Calculated properties

HfSn3S7Se [#160] was studied in r2SCAN, where its volume equals 24 Å3/atom. Within r2SCAN, CaCu2SiSe4 [#121] (on the lattice of CaCu2SiS4) is found to have a min. optical phonon freq. at Γ (imag. as negative) of -52.86 1/cm.